OFR2 predicts that Nb5Mo (space group Cmmm) has a density of states within about 0.2 eV of the Fermi energy of 1.257 states/eV per atom.
HSE predicts that InGa4P4Sb (space group Cm) has a calculated band gap of 1.47 eV.
PBEsol+D3(BJ) gives Au2CdSiTe4 (space group I-42m) an E_form of 0.01 eV per atom.
rVV10 predicts that HfSe5 (space group Cmcm) has an E_form of -0.61 eV per atom.
SevenNet-0 (machine-learned potential) predicts that Hf3ZrNi2Ga6 (space group R3m) has a bulk modulus of 144 GPa.
r²SCAN predicts that InAlPAs (space group P3m1) has a lattice constant a of 4.084 angstrom, a lattice parameter c of 6.713 angstrom, a ρ of 4.241 g/cm³ and a nearest-neighbor distance averaged over all atoms of 2.437 angstrom.
MACE-MPA-0 (machine-learned potential) predicts that FeRhAl2 (space group P4/mmm) has a V/N of 12.6 A^3/atom.
HSE predicts that MgCdO2 (space group R3m) has a calculated min. direct gap of 2.172 eV.